r²SCAN+rVV10 run on short-circuited MoSi2(001)/Hf0.5Zr0.5O2(001)/MoSi2(001) capacitor with a ferroelectric Pca2_1 film and Si-terminated electrodes, 8 cation planes thick, ordered alloy, tetragonal MoSi2 strained to fit the film, abrupt single-domain model, polarization counted from cubic fluorite, polarized from bottom to top, with one O moved from the film's outermost layer into the electrode at the top interface, one per 53 Å², neutral cell (remark: not checked against measurements) finished: number of electrons donated by the defect to the bottom electrode's own atoms (Bader analysis) = 0.13, Bader electron transfer from the defect to the top electrode atoms = -1.13, Bader charge of the moved O = -1.59 e, depth of the moved O past the electrode's first metal plane = 2.13 Å